First-principles data

formula  symmetry  case  method  remark  result
amorphous InGaZnO4 with 6.9 OH groups/nm²  -  surface Ga atom (bonded to 5 O; 4.4 Å below the adsorbate-free surface's top heavy atom) beside intact adsorbed Si2Cl6, surface coverage 0.86 nm⁻²  PBEsol ΔSCF on r²SCAN+rVV10 geometries  its lab check passed, but had no case like this; one small patch, and a learned potential made the glass; the surface is metastable, as it has a lower form; its calibration, in a metal, may not carry over; at best metastable, as a reacted form is lower; a bond of the surface opens  Ga 2p3/2 BE (vs. E_vac of the adsorbate-free surface, one-point calibration to experiment) 1121.44 eV
Ni(dmap)2 adsorbed on Al/Ni-terminated NiAl(110) precovered with 12.2 Al per nm²  -  1.64 nm² cell, dmap: 1-dimethylamino-2-propoxide  RPBE//rev-vdW-DF2  the same calculation in rev-vdW-DF2 missed its lab check on clean surfaces  adsorption energy (negative values indicate binding) -0.39 eV; E_ads − E_ads(clean surface), positive if weaker -0.10 eV
TS of the oxidative addition RhCl(PF3)(g) + NH3(g) → RhH(NH2)Cl(PF3)(g)  -  on the singlet potential energy surface  ωB97X-D3(BJ)  -  imaginary frequency magnitude 972 cm^-1; Hirshfeld fragment charge (first reactant) 0.06 e
Os4LaB4  No. 86  r2SCAN-optimized geometry  LAK  -  ⟨vF⟩ 2.01 ×10⁵ m/s
HI_ads → H_ads + I_ads on Al3Ta(110), Al-terminated  -  -  rev-vdW-DF2  this method missed its lab check; no saddle, as the path falls straight to the products; the top lies below the separated reactants or products  activation energy along the proposed path, from the adsorbed reactant -0.02 eV; E_max(proposed path) − E(gas-phase reactant) -0.35 eV
unimolecular gas-phase decomposition of ScCl3(OH2) to ScCl3 + H2O  -  -  ωB97M-V//ωB97X-D3(BJ)  not checked against measurements  0 K bond dissociation energy 1.23 eV
H + Lu system (two neutral atoms in free space)  -  lowest-energy spin-unrestricted solution found  scalar-relativistic MP2  unlike r2SCAN's  twice the total spin projection (2S_z) at 0.45 Å 0.00; twice the total spin projection (2S_z) at 0.5 Å 0.00
In(C3H4N2)(OH)(H2O)4²⁺ (aq)  -  octahedral, singlet, ligand bound by 1 ring N, protonated at ring N; ligand, in any protonation state: imidazole  ωB97M-V/SMD//B3LYP-D4 with 12 explicit outer waters  -  total outer-water charge (IAO) 0.49 e